Computed values

transition-state theory on optB88-vdW//r2SCAN+rVV10 gives the reaction Ru(EtCp)(NC4H4) → Ru(EtCp)* + NC4H4* (Ru(EtCp)(NC4H4) = (ethylcyclopentadienyl)(pyrrolyl)ruthenium) on pristine Ru(0001) (1.01 nm² cell, gas at 10 Pa) (remark: r2SCAN+rVV10 missed its lab check on sticking probabilities; a higher saddle may lie on the way; crowded by its periodic images; the adsorbed molecule has a nearly broken bond; the product can fall back, so it assumes a further step that takes 1 s) a log₁₀ of the net reaction rate per surface site (s⁻¹) at 150 °C, side reactions ignored of -3.0, a log₁₀ of the net reaction rate per surface site (s⁻¹) at 250 °C, side reactions ignored of -2.2, a log₁₀ of the net reaction rate per surface site (s⁻¹) at 350 °C, side reactions ignored of -1.6 and a log₁₀ of the net reaction rate per surface site (s⁻¹) at 450 °C, side reactions ignored of -1.2.